r²SCAN+rVV10 run on Ca6S5 (C2/m) finished: K_0 = 54 GPa
r2SCAN meta-GGA run on Sc10Ga3Sb3 (P-62m) finished: K_0 = 80 GPa
r2SCAN meta-GGA run on AsGePZn (I212121) finished: K_0 = 77 GPa
r2SCAN meta-GGA run on In6TiZr5 (Immm) finished: K_0 = 98 GPa
r2SCAN meta-GGA run on Hf2Rh4Si4Zr (Immm) finished: K_0 = 204 GPa
r²SCAN+rVV10 run on GeIrSr (P4/nmm) finished: K_0 = 38 GPa
r2SCAN meta-GGA run on LaRhSi2Zn (I-4m2) finished: K_0 = 122 GPa
r2SCAN meta-GGA run on Rh4SnZn3 (P4/mmm) finished: K_0 = 195 GPa